Calculated properties

We ran PBEsol on Mg3AuCu2 (P-3m1) (remark: without LO-TO splitting) and found that its maximum zone-center phonon frequency (no LO-TO splitting) is 280 cm^-1.